DFT results

An O atom (bonded to 2 In and 1 Ga at 1.84 to 2.16 Å) in amorphous InGaZnO4 of low density (4.75 g/cm³) (defect-free, quenched sample 3) was studied in r2SCAN (remark: such values missed their lab check; a learned potential made the glass), where its ¹⁷O NMR quadrupolar coupling parameter C_Q equals 5.92 MHz and its asymmetry parameter η of the electric field gradient tensor equals 0.18. An O atom (bonded to 2 In and 1 Ga at 1.87 to 2.21 Å) in a-InGaZnO (In:Ga:Zn = 10:1:1) (pristine, quenched model 4) was studied in r2SCAN (remark: such values missed their lab check; a learned potential made the glass), where its ¹⁷O NMR quadrupolar coupling parameter C_Q equals 5.99 MHz and its asymmetry parameter η of the electric field gradient tensor equals 0.61.